Calculated properties

With rVV10, we obtain for a nanosheet of Nb2PtTe6 in C2/m (1 layer) a cleavage energy E_cl of 0.47 J/m².
Calculations on a nanosheet of Hf2S3Se in Pm (1 layer) with PET-OMat-S+D3(BJ) (machine-learned potential) yield a cleavage energy E_cl of 0.40 J/m².
Calculations on a sheet of Mo2S3Te in C2/m (1 layer) with SevenNet-l3i5+D3(BJ) (machine-learned potential) yield a cleavage energy E_cl of 0.50 J/m².
Calculations on a nanosheet of SbSe2 in P-3m1 (1 layer) with rVV10 yield a cleavage energy E_cl of 0.47 J/m².
Calculations on a nanosheet of InS in R-3m (4 layers) with r2SCAN+D3(BJ)-ATM+SOC yield a cleavage energy E_cl of 0.23 J/m².
With rev-vdW-DF2, we obtain for a nanosheet of MoWS4 in Cm (2 layers) a cleavage energy E_cl of 0.40 J/m².
With rVV10, we obtain for a nanosheet of Pb2CaBr6 in C2/m (1 layer) a cleavage energy E_cl of 0.25 J/m².
Calculations on a nanosheet of HfS2Cl2 in C2/m (2 layers) with rev-vdW-DF2 yield a cleavage energy E_cl of 0.25 J/m².
With PET-OMAD-S+D3(BJ) (machine-learned potential), we obtain for a sheet of BiSbSTe2 in Cm (1 layer) a cleavage energy E_cl of 0.73 J/m².
Calculations on a nanosheet of Nb2Sn2PtS10 in Cm (2 layers) with r2SCAN+rVV10 yield a cleavage energy E_cl of 0.31 J/m².
With rVV10, we obtain for a nanosheet of PtTeSe4 in P-1 (3 layers) a cleavage energy E_cl of 0.48 J/m².
Calculations on a sheet of Te2As2Se in R-3m (2 layers) with PET-MAD-S 1.6+D3(BJ) (machine-learned potential) yield a cleavage energy E_cl of 0.38 J/m².
Calculations on a sheet of MoTlOCl4 in C2 (2 layers) with r2SCAN+rVV10 yield a cleavage energy E_cl of 0.26 J/m².
With HSE06+D3, we obtain for a sheet of Sn2PtS4Se2 in Cm (2 layers) a cleavage energy E_cl of 0.25 J/m².
With r2SCAN+D3(BJ), we obtain for a nanosheet of RhTeBr in C2/m (2 layers) a cleavage energy E_cl of 0.36 J/m².
Calculations on a nanosheet of PtCoSe4 in P2/m (2 layers) with rVV10 yield a cleavage energy E_cl of 0.81 J/m².
With PET-OMat-S+D3(BJ) (machine-learned potential), we obtain for a nanosheet of MoW4S7Se3 in Cm (2 layers) a cleavage energy E_cl of 0.54 J/m².
Calculations on a nanosheet of Zr2SeTe3 in P-3m1 (3 layers) with rVV10 yield a cleavage energy E_cl of 0.44 J/m².
Calculations on a nanosheet of CaPS3 in C2/m (2 layers) with LDA yield a cleavage energy E_cl of 0.13 J/m².
Calculations on a nanosheet of Sc2S3 in P-3m1 (3 layers) with rev-vdW-DF2 yield a cleavage energy E_cl of 0.27 J/m².
Calculations on a nanosheet of TlF in Pbcm (2 layers) with LDA (remark: doubtful) yield a cleavage energy E_cl of 0.29 J/m².
Calculations on a nanosheet of Ti2Hf2Se7Te in Pm (2 layers) with rVV10 yield a cleavage energy E_cl of 0.42 J/m².
Calculations on a nanosheet of ZnPbTe2 in R3m (1 layer) with MACE-MPA-0+D3(BJ) (machine-learned potential) yield a cleavage energy E_cl of 0.32 J/m².
Calculations on a nanosheet of H3CdSI3 in P1 (1 layer) with r2SCAN+D3(BJ) yield a cleavage energy E_cl of 0.15 J/m².